First-principles data

compound, symmetry, theory, formation enthalpy [eV/atom]
MoH₂ (molybdenum dihydride), "P6₃mc, #186", r2SCAN meta-GGA, 0.1
In₂ZrI₆, "I4/m, #87", optB86b-vdW, -0.7
NaFeGeF₇, "Imma, #74", r2SCAN meta-GGA, -2.7
D03 vanadium-gallium, -, r2SCAN meta-GGA, -0.3
LiScO2, I41/amd, r2SCANh, -3.3
RbZnVO₄, "P6₃, #173", DFT (PBE), -2.1
YBiCl₆, "P6̄, #174", r2SCAN+rVV10, -2.0
CaCd₃O₄, "Cmmm, #65", r2SCAN meta-GGA, -1.8